According to r2SCAN+rVV10, a free-standing (110) film of 4 cation layers cut from polar orthorhombic (Pmn21) HfO2 (indexed on a 3.4 × 5.1 × 3.8 Å cell, bare) (remark: this method missed its lab check) has a cation interlayer relaxation Δd_1,2 vs. bulk (counted from the surface inward, top and bottom averaged) of -1.2 % and a cation interlayer relaxation Δd_2,3 vs. bulk (counted from the surface inward, top and bottom averaged) of 0.3 %.
At the r2SCAN+rVV10 level, an unsupported (110) nanosheet comprising 16 cationic layers of m-Hf₀.₅Zr₀.₅O₂ (P21/c) (Hf and Zr in alternate planes, bare) (remark: this method missed its lab check) shows a percent change in the distance between cation planes 1 and 2 with respect to the bulk (counting from the side with the higher vacuum level) of -16.5 %, a percent change in the distance between cation planes 2 and 3 with respect to the bulk (counting from the side with the higher vacuum level) of 7.2 %, a percent change in the distance between cation planes 3 and 4 with respect to the bulk (counting from the side with the higher vacuum level) of -4.3 %, a percent change in the distance between cation planes 4 and 5 with respect to the bulk (counting from the side with the higher vacuum level) of 1.6 %, a percent change in the distance between cation planes 5 and 6 with respect to the bulk (counting from the side with the higher vacuum level) of -0.9 % and a percent change in the distance between cation planes 6 and 7 with respect to the bulk (counting from the side with the higher vacuum level) of 0.3 %.